{"formula": "V3C2", "sg": "Cmcm, #63", "xc": "r2SCAN", "density [g/cm³]": 6.06, "E_compound − E_competing phases [meV atom⁻¹]": 29, "cohesive energy per atom [eV/atom]": 6.43, "electronic DOS g(EF) [per eV per atom]": 0.45}
{"formula": "K2V3O8 fresnoite", "xc": "r2SCAN", "density [g/cm³]": 2.88, "E_compound − E_competing phases [meV atom⁻¹]": -11, "cohesive energy per atom [eV/atom]": 5.54}
{"formula": "Hf5GaSb3", "sg": "P63/mcm", "xc": "r2SCAN", "density [g/cm³]": 11.99, "E_compound − E_competing phases [meV atom⁻¹]": -8, "cohesive energy per atom [eV/atom]": 5.32, "electronic DOS g(EF) [per eV per atom]": 0.35, "experimental value": "density 12.398 g/cm³ (hexagonal, X-ray density)"}
{"formula": "CaYAlO4", "sg": "I4mm", "xc": "r2SCAN", "density [g/cm³]": 4.67, "E_compound − E_competing phases [meV atom⁻¹]": 16, "cohesive energy per atom [eV/atom]": 6.52}